With PBE, we obtain for FeRh4Ge3 (Pbam) a formation energy of -0.4 eV/atom.
Calculations on CdPb₂I₆ (P3m1, trigonal) with PBEsol (remark: doubtful: it includes the strain energy of another functional's geometry) yield a formation energy of -0.8 eV/atom.
With SCAN, we obtain for CdMnTe2 (Cm) (remark: doubtful: it includes the strain energy of another functional's geometry) a formation energy of -0.5 eV/atom.
With revPBE, we obtain for ZnSnO₂ (P3m1, trigonal) a formation energy of -1.1 eV/atom.